First-principles data

La8IrPt3Te4 (space group R-3m) / r2SCAN+rVV10 / average interband contribution to Im(ε) in the 800–2500 nm range 15
Pt2Ag5Au4 (space group P2/m) / r2SCAN / average interband contribution to Im(ε) in the 800–2500 nm range 34